Calculated properties

formula	space group	theory	lowest zone-center optical phonon frequency (negative if imaginary) [cm-1]	orientationally averaged electronic relative permittivity ε_r,∞	zero-frequency electronic refractive index (directional average)
K2Pb2Se3	C2/m	r2SCAN	22.00	6.061	2.462